Calculated properties

| compound | system | functional | remark | initial-state Ga 1s core-level binding energy shift relative to the Ga average in the defect-free film [eV] | initial-state gallium 1s core-electron binding energy minus that of the same atom without the defect [eV] |
|---|---|---|---|---|---|
| amorphous InGaZnO4 (cooled at 270 K/ps) | Ga atom (bonded to 5 O; 2.45 Å from the defect) at interstitial H (charge -1; as a hydroxyl; nearest metals Zn at 2.4 Å, Ga at 2.4 Å, Ga at 2.5 Å, In at 2.7 Å and Zn at 2.7 Å) | r²SCAN | not checked against measurements; a learned potential made the glass; the structure isn't a minimum in HSE06; it may ionize in a larger cell; metals trap two of the electrons, and in HSE06 such forms are almost never as stable as charge +1; without the cell's charged background, about 0.2 eV higher per unit of positive charge; with the core hole its sign may differ | 0.10 | 0.25 |